Computed values

Within PBEsol, a (0 0 1)-oriented surface of inverse trirutile WV2O6 (17.2 Å thick film) is found to have a ⟨d_NN⟩ of 1.899 Å, a separation of the film's two opposite outermost atomic planes of 15.64 Å and a minimum interatomic distance of 1.810 Å.

A (0 1 0)-oriented surface of Sr3Cu2O5 [Immm] (5.9 Å thick film) was studied in r2SCAN, where its ⟨d_NN⟩ equals 2.089 Å, its separation of the film's two opposite outermost atomic planes equals 4.216 Å and its minimum interatomic distance equals 1.869 Å.

N substituting for O (site 1 of 2) in CdBi2PbO6 [R3] (1 in 24) was studied in r2SCAN, where its total spin moment per cell equals 1 Bohr magnetons and its largest on-site spin moment equals 0.568 Bohr magnetons.

Within PBE0@PBE, a (0 1 0)-oriented surface of HfZrO4 [Pc] (10.1 Å thick film) is found to have an electron affinity of 2.62 eV.